Sc4Ir7Si6 (Im-3m); r²SCAN; majority-minus-minority spin polarisation of the current: 0.00 %; smallest principal plasma frequency: 2.65 eV; largest principal plasma frequency: 2.65 eV; ρλ product: 24.6 10⁻¹⁶ Ω m²; ρ0λ along the optimal transport axis: 24.6 10⁻¹⁶ Ω m²; resistivity–mean free path product along the least favorable axis: 24.6 10⁻¹⁶ Ω m²